{"formula": "AuAgS2", "sg": "C2/m", "xc": "r2SCAN+D3(BJ)", "lowest optical phonon at the zone centre (negative if imaginary) [cm⁻¹]": 41.09}